Simulation summary

Calculations on a (100) slab of ZnLaAs2 (ca. 8 Å thick, in the ordered crystal's own setting, outermost Zn sites occupied by Mg) with DFT-PBEsol yield an electronic density of states near the Fermi level (within about 0.2 eV) of 0.501 states/eV per atom.